{"compound": "Cu2O", "space_group": "Imma", "method": "r²SCAN", "distance between the nearest copper and oxygen atoms [angstrom]": 1.85}